Simulation summary

formula & system & theory & remark & log10 of the net rate per site in s⁻¹ at 150 °C, ignoring competing reactions & log10 of the net rate per site in s⁻¹ at 250 °C, ignoring competing reactions & log10 of the net rate per site in s⁻¹ at 350 °C, ignoring competing reactions & log10 of the net rate per site in s⁻¹ at 450 °C, ignoring competing reactions \\
\hline
OH-terminated amorphous SiO$_2$ (4.1 OH nm⁻²) & reaction O-H* + Hf(NEtMe)4 → O-Hf(NEtMe)3* + HNEtMe (with further changes of bonds; Hf(NEtMe)4 = tetrakis(ethylmethylamido)hafnium), 1.45 nm² cell, gas at 10 Pa & transition-state theory on rev-vdW-DF2//r2SCAN+rVV10 & this method missed its lab check on sticking probabilities; an upper limit; no saddle was found; one patch of a glass that a learned potential made; other bonds change too; the slab has a lower form & 4.1 & 4.1 & 4.0 & 4.0 \\